near-interfacial N-DB (backed by 2 Si, H added) in the Si3N4/Si(001) stack, in the amorphous Si3N4, 1.4 Å away from interface 2 by r²SCAN (remark: one site in one model; a lower structure may be missing; not checked against measurements) → binding energy (positive if bound) relative to interstitial H 4.3 Å into the amorphous Si3N4 (Fermi level at the VBM of Si) 1.72 eV, binding energy (positive if bound) relative to interstitial H 4.3 Å into the amorphous Si3N4 (Fermi level at mid-gap of Si) 1.72 eV, binding energy (positive if bound) relative to interstitial H 4.3 Å into the amorphous Si3N4 (Fermi level at the CBM of Si) 1.60 eV